Computed values

GGA-PBEsol predicts that Ni2Ge (P4/nmm) (+1% biaxial strain in the (001) plane) has a volume of 12 Å³ per atom.